r²SCAN run on amorphous InGaZnO4 (cooled at 3 K/ps), In atom (with a share of the trapped electrons; neighbours O at 2.21, 2.25, 2.28, 2.28 and 2.35 Å; nearest metal Ga at 2.81 Å; 1.78 Å from the defect) at an O vacancy (charge 0; the missing O was bonded to 2 In and 1 Ga; nearest metals Ga at 1.6 Å, In at 1.8 Å, In at 2.4 Å, Ga at 3.3 Å and Zn at 3.4 Å) (remark: a learned potential made the glass) finished: n_s(defect) − n_s(no defect) within the same atom's sphere = 0.09